DFT results

According to ωB97M-V//ωB97X-D3(BJ), gaseous MoSCl⁺ (cation of: chlorosulfidomolybdenum) has a ground-state 2S + 1 value of 3.